Computed values

[r2SCAN+rVV10+SOC] Ga₄AlInAs₂Sb₄ in C2, no. 5: volume per atom = 27.4 Å3/atom
[MACE-MPA-0 (machine-learned potential)] BaCdLa₂O₅ in Immm, no. 71: volume per atom = 17.3 Å3/atom
[PBEsol] vacancy-ordered double perovskite Rb₂PtBr₆ in Fm-3m, no. 225: volume per atom = 30.9 Å3/atom
[PET-OMat-S (machine-learned potential)] SrTi₂Pt₂ in I4/mmm, no. 139: volume per atom = 21.3 Å3/atom